DFT results

| compound | space group | theory | ΔE_f [eV per atom] |
|---|---|---|---|
| TiPt3 | I4/mmm | HSE06 hybrid DFT | -1.0 |
| Mg4Pt2GaSi | P-6m2 | HSE06 hybrid DFT | -0.7 |